DFT results

Formula; Symmetry; System; Functional; Result
orthorhombic Zr-Rh-Ni-Cu compound ZrRhNiCu; Pmmm; ε_[001] = +1.5%, uniaxial; r²SCAN; "longest distance from Rh to its first shell of neighbours 2.803 Å; mean transverse strain -0.457 %"
Mg2Rh3In; Cmmm; -; r²SCAN; longest distance from Rh to its first shell of neighbours 2.726 Å